DFT results

[LAK on r²SCAN geometries] amorphous phase of In-Ga-Zn-O with 3:2:1 cation stoichiometry, O atom (neighbours Ga at 1.88 Å (which has 4 O), Zn at 1.97 Å (4 O), In at 2.05 Å (5 O); 2.72 Å from the defect) at an O vacancy (charge 0; the missing O was bonded to 1 In and 2 Ga; nearest metals Ga at 1.5 Å, In at 1.9 Å, Ga at 2.2 Å, Ga at 3.4 Å and Ga at 3.5 Å) (remark: such values missed their lab check; a learned potential made the glass): quadrupole coupling C_Q of ¹⁷O = -4.17 MHz, field-gradient asymmetry η = 0.77
[r2SCAN meta-GGA] Ru (Fm-3m), under a constant hydrostatic pressure of 8 GPa, in tension along [100], other stresses relaxed, stress and strain counted from the hydrostatic state: distance between the Ru-Ru neighbours that the load stretches most (at 0% tensile strain) = 2.656 Å, distance between the Ru-Ru neighbours that the load stretches most (at 1% tensile strain) = 2.665 Å, distance between the Ru-Ru neighbours that the load stretches most (at 2.5% tensile strain) = 2.679 Å, distance between the Ru-Ru neighbours that the load stretches most (at 5% tensile strain) = 2.704 Å, distance between the Ru-Ru neighbours that the load stretches most (at 7.5% tensile strain) = 2.730 Å
[r²SCAN ΔSCF] amorphous In-Zn oxide (In:Zn = 5:1), In atom (neighbours O at 2.02, 2.12, 2.15, 2.17 and 2.20 Å; nearest metal In at 3.17 Å; 2.36 Å from the defect) at an O vacancy (charge +2; the missing O was bonded to 4 In; nearest metals In at 2.2 Å, In at 2.2 Å, In at 2.4 Å, In at 2.4 Å and In at 3.0 Å) (remark: not checked against measurements; a learned potential made the glass; without the cell's charged background, about 0.2 eV higher per unit of positive charge): core-level In 3d binding-energy shift (relative to its element's mean in the defect-free film) = -0.09 eV
[r2SCAN meta-GGA] amorphous phase of In-Ga-Zn-O with 2:1:2 cation stoichiometry, O atom (bonded to 2 In and 2 Zn at 1.94 to 2.24 Å), no defects, quench #7 (remark: such values missed their lab check; a learned potential made the glass): quadrupole coupling C_Q of ¹⁷O = 2.17 MHz, field-gradient asymmetry η = 0.26
[rev-vdW-DF2 on r²SCAN+rVV10 geometries] a-In₂O₃, reaction In-O + NH3 → In-NH2 + H-O of one molecule with one In-O bond, 2.15 Å bond (low-product choice), In attacked with 6 O neighbours, leaving O with 4 In neighbours at 95°, 103° and 124° to the bond (remark: not checked against measurements; a learned potential made the glass; the search is unsure in glasses with a metal): energy of the molecule beside the bond before it reacts (relative to the free gas and the empty glass) = 1.16 eV
[ωB97X-D3(BJ)] reactant complex of the gas-phase abstraction Ru(EtCp)2 + F → Ru(cyclo[C(CHCH3)CHCHCHCH])(EtCp) + HF, doublet state: C-H distance (bond that the reaction breaks) = 1.10 Å, C-H Mayer bond order (bond that the reaction breaks) = 0.92, F-H distance (bond that the reaction forms) = 2.34 Å, F-H Mayer bond order (bond that the reaction forms) = 0.00
[ωB97M-V//ωB97X-D3(BJ)] gas-phase formation of AlF₃ and C₂H₆ from Al(C₂H₅)F₂ and HF by protonolysis: reaction enthalpy at 298 K = -167.1 kJ/mol, Gibbs energy of reaction at 100 °C and 1 bar = -163.0 kJ/mol, Gibbs energy of reaction at 200 °C and 1 bar = -162.1 kJ/mol, Gibbs energy of reaction at 300 °C and 1 bar = -160.9 kJ/mol, Gibbs energy of reaction at 400 °C and 1 bar = -159.7 kJ/mol
[HSE06-D3(BJ)//r²SCAN+rVV10] α-Al₂O₃(0001) slab with a fluorinated surface holding 10.2 F per nm², reaction Al* + 3 F* + 3 Hdmae(g) → Al vacancy + Al(dmae)3(g) + 3 HF(g) (dmae = 2-dimethylaminoethoxide) at a top Al atom (originally bonded to 3 F and 3 O), surface: rebuilt, cell area: 1.37 nm² (remark: r2SCAN+rVV10 missed its lab check on which materials etch; the surface has many rebuilt forms, and lower ones may exist): overall reaction energy per atom removed = 4.36 eV
[r2SCAN meta-GGA] a-InGaZnO₄ at a low density of 4.75 g/cm³, Ga atom (bonded to 4 O; 3.90 Å from the defect) at interstitial H (charge -1; as a hydroxyl; nearest metals In at 2.5 Å, Zn at 2.7 Å, Zn at 2.7 Å, In at 3.6 Å and Ga at 3.6 Å) (remark: not checked against measurements; a learned potential made the glass; metals trap two of the electrons, and in HSE06 such forms are almost never as stable as charge +1; without the cell's charged background, about 0.2 eV higher per unit of positive charge; with the core hole its sign may differ): initial-state Ga 1s binding-energy shift (relative to its element's mean in the defect-free film) = 0.23 eV, initial-state Ga 1s binding-energy shift (relative to the same atom without the defect) = -0.03 eV
[HSE06 ΔSCF on r²SCAN+rVV10 geometries] am-SiO₂ with a surface OH concentration of 4.1 per nm², F atom (in F2Si; bonded to Si; one of 2 alike) of the adsorbed product of the step O-H* + O-SiF3* → (O)2SiF2* + HF (earlier: SiF4 binds at O-H and loses F as HF), areal coverage of 0.69 per square nanometer (remark: its lab check passed, but had no case like this; one small patch, and a learned potential made the glass; the surface is metastable, as it has a lower form; the product may have lower forms): core-level F 1s binding energy (from the vacuum level of the adsorbate-free surface, calibrated to one measured line) = 693.27 eV
[r²SCAN+rVV10] bare Ge(100) in the p(2×2) buckled-dimer reconstruction, C atom (bonded to 3 H and Si; one of 3 alike) of intact adsorbed SiHMe3, areal coverage of 0.78 per square nanometer: bond length C-H = 1.09 Å, bond length C-Si = 1.85 Å, height above the adsorbate-free surface's top heavy atom = 2.0 Å
[RPBE//r²SCAN+rVV10] α-AlF3(01-12) with one added AlF3 unit, reaction Al(tfac)2* + F* + Htfac(g) → Al(tfac)3* + HF(g) (tfac = trifluoroacetylacetonate) at the added Al atom (originally bonded to 5 F), 1.92 nm² cell (remark: not checked against measurements; a state may be metastable): reaction energy of the ligand's uptake = 1.02 eV
[r2SCAN meta-GGA] interstitial F at the coincidence interface of Al3Sc(111) with Si-terminated 3C-SiC(111), 1 solute per 1.16 nm², 4:13 surface unit cell match, twist angle 13.9°, SiC strain 4.1% and 4.1% (remark: this method missed its lab check; an idealized interface, with no sites tried inside the SiC; the conductor would break within itself first): Rice-Wang change in the work of separation per solute atom (negative if embrittling) (solute on the Al3Sc fracture surface) = -1.47 eV, change in the work of separation per area (solute on the Al3Sc fracture surface) = -0.20 J/m²
[r²SCAN+rVV10] a-Ta₃N₅, reaction Ta-N + NH3 → Ta-NH2 + H-N of one molecule with one Ta-N bond, at one 2.2 Å bond picked for a low transition state and for a low product, with the attacked Ta bonded to 6 N, and the leaving N to 3 Ta at angles of 94° and 172° to the bond, with the molecule beside it, before it reacts (remark: a learned potential made the glass; other bonds change too): distance from the attacked Ta to the leaving N = 2.40 Å, distance from the attacked Ta to the molecule's N = 2.47 Å, distance from the molecule's N to the transferred H = 1.07 Å, distance from the leaving N to the transferred H = 1.64 Å
[ωB97M-V//ωB97X-D3(BJ)] gas-phase dissociative ionization e⁻ + Ti(NH2)3(NMe2) → Ti(NH2)3 + NMe2⁺ (rearranged) + 2 e⁻ (remark: not checked against measurements; unsure, as CCSD(T) disagrees): thermochemical threshold energy at 0 K = 8.80 eV
[ωB97M-V/SMD//B3LYP-D4] HF₂⁻-mediated Hf–O bond scission in the HfO₂ model cluster Hf(OH)₃-OHf(OH)₃ in water, 4 additional explicit water molecules, 1 M etchant, pathway in which the metal first binds the incoming group (remark: this method missed its lab check; includes the metal's uptake of water; the metal may hold too few waters; forms with a further bridge, which can be much lower, were left out): electronic energy of the reactant complex relative to the separated reactants = -209.2 kJ/mol, electronic energy of the first transition state relative to the separated reactants (Hf-F forms) = -179.3 kJ/mol, electronic energy of the first intermediate relative to the separated reactants (with the bond whole and a new group other than water on the metal) = -232.7 kJ/mol, electronic energy of the second transition state relative to the separated reactants (Hf-F forms) = -199.1 kJ/mol, electronic energy of the second intermediate relative to the separated reactants (with the bond whole and a new group other than water on the metal) = -269.7 kJ/mol, electronic energy of the third transition state relative to the separated reactants (Hf-O breaks) = -216.7 kJ/mol